Calculated properties

At the r²SCAN+rVV10 level, C2/m As2Te3(001) on C2/c BiVO4(110) shows a work of separation of 0.291 J m-2, a shortest interatomic distance across the interface of 1.90 Å and an interfacial dipole energy of 0.648 eV.

At the r²SCAN+rVV10 level, a film of MnSe(100) on GaAs(110), coincidence cell 2 shows a work of separation of 0.682 J m-2, a shortest interatomic distance across the interface of 2.60 Å and an interfacial dipole energy of -0.700 eV.

According to r²SCAN+rVV10, P63/mmc Nb2GaC(0001) on Pm-3m Ti3AlC(100) has a work of separation of 4.21 J m-2, a shortest interatomic distance across the interface of 2.27 Å and a Φ(film) − Φ(substrate) of 0.303 eV.

At the r²SCAN+rVV10 level, a film of TiSe(10-10) on Nb₄O₅(101) shows a work of separation of 1.48 J m-2, a shortest interatomic distance across the interface of 1.88 Å and a Φ(film) − Φ(substrate) of -0.0835 eV.

At the r²SCAN+rVV10 level, a bilayer of ThTe₂ (remark: this method failed a lab check: work of separation) shows a work of separation of 0.229 J m-2.

At the r²SCAN+rVV10 level, a film of As₂Se₃(010) on WSe₂(0001), coincidence cell 2 shows a work of separation of 0.287 J m-2, a shortest interatomic distance across the interface of 3.30 Å and an interfacial dipole energy of 0.0310 eV.

At the r²SCAN+rVV10 level, a film of InGaO₃(10-12) on AgInO₂(01-12) shows a work of separation of 1.88 J m-2, a shortest interatomic distance across the interface of 2.09 Å and an interfacial dipole energy of 1.64 eV.

According to r²SCAN+rVV10, Fm-3m ZrO2(111) on F-43m GaN(110) has a work of separation of 1.96 J m-2, a shortest interatomic distance across the interface of 1.87 Å and an interfacial dipole energy of -0.185 eV.